Simulation summary

scalar-relativistic PBE0 gives a neutral K atom interacting with a neutral Pb atom in vacuum (lowest electronic state found, relative to the separate atoms) (remark: not checked against measurements; lacks spin-orbit coupling, which matters here) a pair interaction energy at an interatomic distance of 1.6 Å of 21.10 eV, a pair interaction energy at an interatomic distance of 1.8 Å of 10.56 eV, a pair interaction energy at an interatomic distance of 2 Å of 5.293 eV, a pair interaction energy at an interatomic distance of 2.2 Å of 2.464 eV, a pair interaction energy at an interatomic distance of 2.4 Å of 0.665 eV and a pair interaction energy at an interatomic distance of 2.6 Å of -0.352 eV. transition-state theory on optB88-vdW//r²SCAN+rVV10 (no better than guessing on published processes) gives the initial uptake of methoxo(methyl)bis(methylcyclopentadienyl)hafnium after the inhibitor acetic acid (100 Pa; a layer with a one-molecule gap in each cell wherever it stays) on bare Cu(111) as against amorphous SiO₂ with 4.1 × 10¹⁴ OH/cm² (precursor at 10 Pa) (remark: r2SCAN+rVV10 missed its lab check on sticking probabilities; first steps on ideal surfaces, not a film's selectivity; one patch of a glass that a learned potential made; the reference surface relaxed to a lower form; the slab has a lower form; this approach missed its lab check on selectivity; uptake on Cu(111) is rough) a log10 uptake rate on Cu(111) minus log10 uptake rate on SiO₂ at 150 °C of -10.4. RPBE//rev-vdW-DF2 gives the reaction cyclo[CH2CH2CH2CH2CH2CH2CHCH]* → cyclo[CH2CH2CH2CHCH2CH2CHCH]* + H* on Si-terminated IrSi(011) (axes b < a < c) (remark: not checked against measurements) a reaction energy with each species adsorbed separately of 0.22 eV. ωB97X-D3(BJ) gives gaseous ZnEt2(NCMe) (name: (acetonitrile)diethylzinc) a Hirshfeld charge q(Zn) of 0.43 e, a q_Hirshfeld per Et ligand of -0.29 e and a Hirshfeld charge on the acetonitrile ligand of 0.14 e.